Computed values

Task: estimate the rev-vdW-DF2//r2SCAN+rVV10 result for the reaction O-H* + WCl5 → O-WCl4* + HCl (first ligand exchange) on hydroxylated monoclinic HfO₂(-111) surface with terminal and bridging OH densities of 2.3 and 2.3 nm⁻², respectively (1.31 nm² supercell) (remark: not checked against measurements).
Answer: net reaction energy including product desorption, from separated reactants to separated products -1.95 eV, reaction energy from separated reactants to adsorbed products, before desorption -2.55 eV and desorption energy of the gaseous product 0.60 eV

Task: estimate the r²SCAN result for Mo on the Al site at the coincidence interface between RuAl(110) and O-terminated α-quartz SiO₂(0001) (Al replaced by a solute atom 2.8 Å from the interface, coverage one solute per 1.26 nm², 10 and 6 surface cells matched, relative rotation 0°, SiO₂ strained 1.1% and -1%) (remark: not checked against measurements; an idealized interface, with no sites tried inside the SiO2; the partner has distorted; may not be fully relaxed; the host has moments that may be an artifact; the interface was relaxed in a higher electronic state).
Answer: energy of the segregated solute minus that of the solute on a substitutional site in bulk RuAl 0.84 eV

Q: What does r2SCAN+rVV10 give for wurtzite Al0.75Sc0.25N with Ca on 4.17% of the cation sites and O on 4.17% of the anion sites (stress-free, one quasi-random Al34Sc12Ca2N46O2 cell, uniform polarization reversal through the layered hexagonal structure)?
A: The transition-state volume per cation is 21.77 Å3, the (c/a)_TS is 1.277 and the calculated bandgap (at the transition state) is 2.31 eV.

Q: What does r²SCAN give for Si substituting for Ni at the coincidence interface of Si-terminated NiSi2(111) with N-terminated TiN(111) (Γ = 1/0.88 nm⁻² (antisite atoms), 7:12 surface-cell registry, azimuthal rotation 10.9°, TiN strained -2.8% and -2.8%) (remark: not checked against measurements; an idealized interface, with no sites tried inside the TiN; the conductor would break within itself first; the fracture surfaces are metastable)?
A: The E_seg^FS, antisite from bulk NiSi₂ to the NiSi₂ fracture surface (negative = binding) is -3.22 eV.

Q: What does ωB97X-D3(BJ) give for gaseous V(SiHCl2)Cl3?
A: The μ_tot is 0.76 D.

Task: estimate the PBEsol on HSE06 geometries result for N-site O complexed with a B vacancy defect in zinc-blende BN (charge 0, spin 1, about C3v symmetry, nucleus: N with 3 B at 1.51 to 1.52 Å, with the most spin, mean of 3 alike).
Answer: isotropic part of the nitrogen-14 hyperfine tensor 18.8 MHz, ¹⁴N anisotropic hyperfine constant b (A∥ = a + 2b) 12.4 MHz, CQ(¹⁴N) 1.13 MHz and spin density integrated over the atom's Voronoi cell 0.478 electrons

Q: What does LAK on r2SCAN geometries give for an O atom (bonded to 3 In and 1 Zn; 3.18 Å from the defect) at interstitial H (charge -1; as H on metal; nearest metals In at 1.9 Å, In at 2.0 Å, Zn at 2.7 Å, In at 2.9 Å and In at 3.5 Å) in non-crystalline In-Zn oxide of metal composition In:Zn = 5:1 (remark: such values missed their lab check; a learned potential made the glass; usually not the lowest form at this charge; includes a lasting rearrangement of the glass)?
A: The ¹⁷O quadrupole coupling C_Q (eQV_zz/h) is -1.66 MHz.

Task: estimate the RPBE result for V_O near the a-SiO₂/1L-MoS₂ interface (8.0 Å into the amorphous SiO2 from interface 1, total charge 0, reaction: Si-Si + H2 → Si-H + H-Si) (remark: one path at one site in one model; may include a change elsewhere in the stack; not checked against measurements).
Answer: energy of the reaction-path starting point relative to the neutral site and H₂ at infinite separation 0.51 eV, apparent reaction barrier measured from the isolated neutral site and gaseous H₂ 2.38 eV and FS energy referenced to the separated reactants, neutral site and gas-phase H₂ -0.71 eV